Calculated properties

Within r2SCAN+U, NiPdO3 (space group R3c) is found to have an energy gain of the FM state over the most stable alternative spin configuration of -32 meV per magnetic atom.

Within r2SCAN meta-GGA, O16 V13 (space group I-43m, no. 217) is found to have an energy gain of the FM state over the most stable alternative spin configuration of -222 meV per magnetic atom.

Ca2AlGeO6 (space group P21/c) was studied in r2SCAN+rVV10 (remark: the magnetic order is undecided), where its energy gain of the FM state over the most stable alternative spin configuration equals 3 meV per magnetic atom.

N4 Tb5 Y1 (space group P-3m1, no. 164) was studied in r2SCAN meta-GGA (remark: 4f moments left out; the magnetic order is undecided), where its energy gain of the FM state over the most stable alternative spin configuration equals 0.0 meV per magnetic atom.